Computed values

A (001) thin film of Pd₂Al (thickness ≈ 15 Å) was studied in DFT (LDA) (remark: doubtful), where its electronic density of states near the Fermi level (within about 0.2 eV) equals 0.367 states/eV per atom.
Within r²SCANh, orthorhombic CoVO₄ in Cmcm, orthorhombic is found to have a calculated largest energy gap near the Fermi level of 2.417 eV and a calculated occupied-unoccupied gap of 2.417 eV.
Within DFT-PBEsol, orthorhombic Ca₂PdAu in Cmmm, orthorhombic is found to have a calculated electronic band gap of 0.00 eV.
The (100) surface of monoclinic La₃Cu₂Zn₇ in C2/m, monoclinic (8.8 Å thick film) was studied in r²SCAN+SOC, where its electron work function equals 3.11 eV.